First-principles data

CCSD(T)//ωB97X-D3(BJ) run on gas-phase dissociative ionization e⁻ + GaF3(OMe2) → GaF2(OMe2) + F⁺ + 2 e⁻ (remark: not checked against measurements) finished: thermochemical reaction threshold ΔE(0 K) = 23.05 eV
B2GP-PLYP-D3(BJ)//ωB97X-D3(BJ) run on the gas-phase ion-pair formation e⁻ + Ni(Me-amd)2 → Ni(Me-amd)⁺ + Me-amd⁻ + e⁻, Me-amd: N,N'-dimethylacetamidinato (remark: not checked against measurements) finished: thermochemical reaction threshold ΔE(0 K) = 8.10 eV
B2GP-PLYP-D3(BJ)//ωB97X-D3(BJ) run on gas-phase dissociative electron attachment e⁻ + Se(NH2)(NEt2) → Se(NEt2)⁻ + NH2 (remark: not checked against measurements) finished: thermochemical reaction threshold ΔE(0 K) = 0.68 eV
r2SCAN-D4//ωB97X-D3(BJ) run on gas-phase ion-pair formation e⁻ + AlMe2(iPr-amd) → AlMe2⁺ + iPr-amd⁻ + e⁻, iPr-amd: N,N'-diisopropylacetamidinato (remark: not checked against measurements) finished: thermochemical reaction threshold ΔE(0 K) = 9.46 eV